Computed values

single Cr atom on unsupported pristine trigonal-prismatic (1H) monolayer MoS2 at 6% equibiaxial tensile strain, adatom at its adsorption site, supercell with 81 sheet atoms by HSE06+rVV10 on r2SCAN+rVV10 geometries (remark: the spin state depends on the k-mesh) -> highest filled level relative to the vacuum (on the atom's side) -5.32 eV, lowest empty level relative to the vacuum (on the atom's side) -4.86 eV
amorphous gallium zinc oxide with an atomic Ga:Zn ratio of 5:1, Ga atom (neighbours O at 1.81, 1.82 and 1.84 Å; H at 1.59 Å; nearest metal Ga at 3.04 Å; 1.59 Å from the defect) at an O vacancy holding two H (charge 0; as two H on metals; the missing O was bonded to 3 Ga; nearest metals Ga at 1.7 Å, Ga at 1.9 Å, Ga at 2.0 Å, Ga at 3.2 Å and Zn at 3.2 Å) by HSE06 ΔSCF on r2SCAN geometries (remark: not checked against measurements; a learned potential made the glass; includes a lasting rearrangement of the glass) -> core-level Ga 2p binding-energy shift (relative to its element's mean in the defect-free film) 0.19 eV
4H-silicon carbide, vanadium-for-Si substitution next to an As-for-Si substitution, 4H polytype, charge +1, spin 1/2, on the hexagonal site of Si and the quasi-cubic site of Si, about Cs symmetry, nucleus: V with 4 C at 1.94 to 2.02 Å, part of the defect and with the most spin by PBEsol on HSE06 geometries -> net spin on the atom (in its Voronoi cell) 0.892 electrons
IGZO (InGaZnO4) in P2/m, No. 10, Sn-for-In substitution next to a N-for-O substitution, cation-ordered cell, In site with 6 O neighbours (mean In–O 2.19 Å), O site with 1 Ga + 3 In neighbours (mean 2.15 Å), total moment 1 μB at q = +3 and 2 μB at q = +2, metastable configuration at q = +2 by DD-r2SCAN (remark: it has rearranged away from the named sites; one charge is never the lowest (negative U); the pair isn't bound at some charges; such values missed their lab check) -> relaxation energy (charge +3, from the geometry of charge +2) 1.47 eV
regular O atom (as a self-trapping site) near the interface of amorphous Al2O3 on amorphous InGa3Zn2O8, site in the amorphous Al2O3 film, 1.9 Å off interface 2, CN = 2 (Al) by hybrid DFT (HSE06) (remark: one site in one model; shallow levels aren't counted) -> stable charge with the Fermi level at the VBM of amorphous InGa3Zn2O8 2 e, stable charge with the Fermi level at the CBM of amorphous InGa3Zn2O8 0.00 e
TiCpCl3 adsorbed on Si-terminated C54-TiSi2(111) precovered with 3.3 (Cp) per nm², 1.82 nm² surface supercell by rev-vdW-DF2 -> net Bader charge on the adsorbate -0.16 e, work function change on adsorption -0.21 eV, highest harmonic wavenumber of the adsorbate 3166 cm-1
hydroxylated tetragonal SrTiO3(001) (SrO termination, reconstructed) with Sr-Sr bridging OH and lattice OH, after replacing 6.6 OH per nm² with Cl, surface unit cell of 1.21 nm² by r2SCAN+rVV10 (remark: a rebuilt layer, which a real surface needn't reach; from a provisional projection) -> mean ICOHP of the intact back bonds to O before the modification (surface Ti bonded to 1 Cl of the added atoms) -4.65 eV, mean ICOHP of the intact back bonds to O after the modification (surface Ti bonded to 1 Cl of the added atoms) -5.02 eV
one Re atom on a free-standing octahedral (1T) HfSe2 monolayer missing one Se atom from the upper face and a nearest Se atom from the lower face, at the energy maximum along the penetration reaction coordinate by r2SCAN+rVV10 (remark: the spin state depends on the k-mesh) -> Hirshfeld moment of Re 0.08 μB, net spin moment 1 μB
ZrO2 (amorphous), reaction Zr-O + H2S → Zr-SH + H-O of one molecule with one Zr-O bond, before exposure to the molecule, at a single typical 2.13 Å bond, target Zr 7-fold coordinated by O, leaving O 3-fold by Zr at 123° and 127° to the bond by r2SCAN+rVV10 (remark: a learned potential made the glass) -> Bader charge of the attacked Zr 2.68 e, Bader charge of the leaving O -1.33 e
amorphous indium zinc oxide with an atomic In:Zn ratio of 2:1, O atom (bonded to 3 In and 1 Zn; 3.42 Å from the defect) at interstitial H (charge +1; as a hydroxyl; nearest metals Zn at 2.5 Å, In at 2.6 Å, In at 2.7 Å, In at 3.1 Å and Zn at 3.1 Å) by LAK on r2SCAN geometries (remark: such values missed their lab check; a learned potential made the glass; includes a lasting rearrangement of the glass) -> quadrupole coupling C_Q of ¹⁷O -2.65 MHz
a-Si2N2O with coverages of 1.7 nm⁻² for NH2, 3.4 nm⁻² for OH and 3.4 nm⁻² for NH, etch step (*NH)2(*O)SiF + HF(g) → (*NH)2SiF2 + *OH (HF breaking the Si-O back bond, with a neighbouring group of the surface as the proton's relay), at the Si initially coordinated to one F (1.59 Å), one O (1.64 Å) and two N (1.69, 1.71 Å), cleavage of its 1.64 Å bond, 1.18 nm² surface cell by r2SCAN+rVV10 (remark: its edge-sharing tetrahedra may be unusually reactive; one patch of a glass that a learned potential made; one site of one small amorphous model; the surface is metastable, as it has a lower form) -> zero-point correction to the reaction energy (from the separated reactants to the product) 0.08 eV
CH3C(CH2)OH on the (110) surface of tungsten by detailed balance with unit sticking on RPBE//rev-vdW-DF2 (remark: the same calculation in rev-vdW-DF2 missed its lab check on binding energies) -> log10 of the desorption rate constant in s⁻¹ (200 °C) 9.1, log10 of the desorption rate constant in s⁻¹ (300 °C) 10.7, log10 of the desorption rate constant in s⁻¹ (400 °C) 11.8
amorphous Ta36Ti54N10 (a-Ta36Ti54N10), generated by melt quenching by r2SCAN on PBEsol geometries (remark: a learned potential made the glass) -> rough share of the projected density of states at the Fermi level (on Ta) 37 %, rough share of the projected density of states at the Fermi level (on Ti) 62 %, rough share of the projected density of states at the Fermi level (on N) 0.0 %
Si(111) whose top-layer Si atoms each carry one Cl, etch step (*Si)3SiCl + Br2(g) → (*Si)2SiBrCl + *SiBr (Br2 breaking the Si-Si back bond), surface unit cell of 1.15 nm² by rev-vdW-DF2//r2SCAN+rVV10 (remark: not checked against measurements; an adsorbed atom ends beneath the surface) -> reaction energy (from the separated reactants to the product, at the best site found) 2.35 eV
amorphous InGaZnO_x (In/Ga/Zn molar ratio 1/1/2), O atom (bonded to 1 Ga and 3 Zn at 1.88 to 2.14 Å), quenched, defect-free, sample ID 7 by LAK on r2SCAN geometries (remark: such values missed their lab check; a learned potential made the glass) -> quadrupole coupling C_Q of ¹⁷O -3.04 MHz
Sc in place of one Si atom in the top plane of the Co/Si-terminated CoSi(100) surface by r2SCAN+rVV10 on rescaled rev-vdW-DF2 geometries (remark: the same calculation in rev-vdW-DF2 missed its lab check on pure metals; the slab may have a lower magnetic state; the clean slab may be magnetic) -> substitution energy (Sc taken from solid Sc, Si returned to solid Si) -0.21 eV
W atom inserted into amorphous Al3O3N, charge state +3, EF at midgap, averaged over the lowest-energy site of each cell by DD-PBE0 on r2SCAN geometries (remark: not checked against measurements; a learned potential made the glass) -> solution energy (against a free W atom) -4.50 eV
amorphous HfAl2O5, reaction Hf-O + HCl → Hf-Cl + H-O of one molecule with one Hf-O bond, at one 2.11 Å bond picked as typical, with the attacked Hf bonded to 7 O, and the leaving O to 2 Al and 1 Hf at angles of 100° and 101° to the bond by r2SCAN on r2SCAN+rVV10 geometries (remark: the same calculation in r2SCAN+rVV10 missed its lab check on reaction energies; a learned potential made the glass; other bonds change too; the search is unsure in glasses with a metal; the molecule falls apart with no barrier; the attacked bond doesn't fully break) -> reaction energy (from the free gas and the empty glass, negative if favourable) 2.19 eV
β-gallia, C-for-O substitution next to a C-for-O substitution, charge +1, spin 1/2, on the O site with 3 Ga at a mean 1.91 Å and the O site with 3 Ga at a mean 1.91 Å, about Ci symmetry, nucleus: O with 3 Ga at 1.81 to 1.95 Å, 3.36 Å from the atom with the most spin, mean of 2 alike by r2SCAN on HSE06 geometries -> quadrupole coupling eQVzz/h of ¹⁷O 6.60 MHz, net spin on the atom (in its Voronoi cell) 0.017 electrons
β-Si3N4(0001) at surface densities of 6.0 F nm⁻² and 6.0 NH nm⁻², etch step (*N)2SiF2 + CHF3(g) → (*N)SiF3 + *N(CHF2) (CHF3 breaking the Si-N back bond; once the site has reacted with 1 HF; the site also has a dative bond to *NH2), 1.50 nm² supercell by HSE06-D3(BJ)//r2SCAN+rVV10 (remark: not checked against measurements) -> adsorption energy before reaction (negative if bound) -0.22 eV, reaction energy (from the separated reactants to the product) 0.48 eV
ZnO(10-10) (wurtzite, clean surface), surface O atom (bonded to 4 Zn; 0.1 Å below the adsorbate-free surface's top heavy atom) beside the adsorbed product of the step WF6 → WF5* + F*, surface concentration Γ = 0.75 nm⁻² by HSE06 ΔSCF on r2SCAN+rVV10 geometries (remark: its lab check passed, but had no case like this; the product may have lower forms) -> core-level O 1s binding energy (from the vacuum level of the adsorbate-free surface, calibrated to one measured line) 535.04 eV, core-level O 1s binding-energy shift (relative to the substrate's own line) -0.33 eV
OH-terminated m-HfO2(-111) (terminal OH: 2.3 nm⁻², bridging OH: 2.3 nm⁻²), C atom (in C11H19O2; bonded to O and 2 C; one of 2 alike) of reacted 2,2,6,6-tetramethyl-3,5-heptanedione (enol) (split into C11H19O2 (on Hf) and H (on O)), surface concentration Γ = 0.57 nm⁻² by HSE06 ΔSCF on r2SCAN+rVV10 geometries (remark: not checked against measurements; other products may be lower) -> core-level C 1s binding-energy shift (relative to C bonded to O and 2 C in gaseous Hthd, a mean over 2 such atoms) -0.34 eV
WC in P-6m2, Zn migration by the interstitial mechanism by PBEsol on r2SCAN geometries (remark: not checked against measurements) -> migration barrier (within the (001) plane) 2.81 eV, upper bound on the migration barrier (in all three dimensions) 5.68 eV, solution energy at the highest saddle (against bulk Zn) 10.16 eV
a C dangling bond (backed by three Si) with added O near the interface of SiO2 on the polar faces of 4H-SiC, 1.0 Å into the 4H-SiC from interface 2, the C face, (000-1), of 4H-SiC against SiO2 by hybrid DFT (HSE06) (remark: one site in one model; the site was built around H, so may be tight; a lower structure may be missing; not checked against measurements) -> binding energy (positive if bound) relative to a free O atom (charge +1 before and after) 4.44 eV, binding energy (positive if bound) relative to a free O atom (charge 0 before and after) 3.65 eV, binding energy (positive if bound) relative to a free O atom (Fermi level at the VBM of 4H-SiC) 4.25 eV, binding energy (positive if bound) relative to a free O atom (Fermi level at mid-gap of 4H-SiC) 3.65 eV
bare AlN(10-10), ordered monolayer of the phosphonic acid C6H7O3P (R-PO(OH)2 → RPO3H* + H*, R = phenyl, H* on a surface anion) by optB88-vdW on rev-vdW-DF2 geometries (remark: not checked against measurements; a small difference, which magnifies errors; at one density or more, protons moved, so the layer isn't quite the equation's product) -> reaction energy per added molecule (on going from 2.59 to 3.24 per nm², negative if favourable) -7.8 eV
amorphous indium gallium oxide with an atomic In:Ga ratio of 1:2, O atom (bonded to 1 In and 2 Ga; 1.80 Å from the defect) at interstitial H (charge +1; as a hydroxyl; nearest metals Ga at 2.6 Å, Ga at 2.6 Å, Ga at 2.7 Å, Ga at 3.1 Å and In at 3.3 Å) by DFT (r2SCAN) (remark: such values missed their lab check; a learned potential made the glass; includes a lasting rearrangement of the glass) -> quadrupole coupling C_Q of ¹⁷O -3.95 MHz, field-gradient asymmetry η 0.52
copper dialuminide (CuAl2) in I4/mcm, No. 140, (100) cleavage, C16 structure, cleavage through an atomic plane whose atoms are apportioned to both fragments, Al termination on both faces by DFT (r2SCAN) (remark: this cut was chosen for its relaxed work, and a flat one may break fewer bonds) -> density of broken bonds 52.1 per nm²
a-In-Ta-O with an In:Ta atomic ratio of 5:1 by DFT (r2SCAN) (remark: a learned potential made the glass; not checked against measurements) -> share of Ta atoms with coordination number 4 2 %, share of Ta atoms with coordination number 5 7 %, share of Ta atoms with coordination number 6 82 %, share of Ta atoms with coordination number 7 10 %
rhombohedral barium titanium oxide in R3m, No. 160, Bi-for-Ti substitution by hybrid DFT (HSE06) -> distance from the Bi atom to its nearest neighbour, O (charge +1) 2.05 Å, displacement of the Bi atom from the lattice site (charge +1) 0.17 Å, distance from the Bi atom to its nearest neighbour, O (charge -1) 2.22 Å, displacement of the Bi atom from the lattice site (charge -1) 0.13 Å
Si0.5Ge0.5(100)-(2×1), with one H on each dimer atom, etch step (*Ge)2(*SiH)Ge• + CCl4(g) → (*Ge)2(*SiH)GeCl + CCl3(g) (the dangling bond taking Cl from CCl4), 1.22 nm² cell by r2SCAN+rVV10 (remark: one random arrangement of the alloy) -> zero-point correction to the activation barrier (from the adsorbed state) -0.03 eV, zero-point correction to the transition-state energy (relative to the separated reactants) -0.02 eV, zero-point correction to the adsorption energy before reaction 0.01 eV, zero-point correction to the reaction energy (from the separated reactants to the separated products) -0.02 eV
the aqueous oxidation of the Si-Ge bond of Si(OH)3-GeH3 (a cluster model of SiGe) by ClO⁻, 3 further explicit waters, etchant at 1 mol/L, one-step oxidation by PBE0-D3(BJ)/SMD//B3LYP-D4 (remark: this method missed its lab check; only the oxidant's O transfer was searched, and its Cl transfer may be much faster; ωB97M-V's barriers for Ge and SiGe are far above those from measured etch rates) -> Gibbs energy barrier at 25 °C (largest rise from the reactants or any minimum reached first) 42.0 kJ/mol, log10 of the Eyring rate per bond in s⁻¹ (25 °C, 1 mol/L of etchant) 5.4
wurtzite GaN in P63mc, Si on Ga's site next to Zn on Ga's site, charge 0, atom: Si with 4 N at 1.74 to 1.79 Å, part of the defect by HSE06 ΔSCF on r2SCAN geometries (remark: such values missed their lab check; the frozen core may make Si's shifts 10 to 20% too large) -> core-level Si 2p binding-energy shift (relative to Si on Ga's site at charge +1) -0.52 eV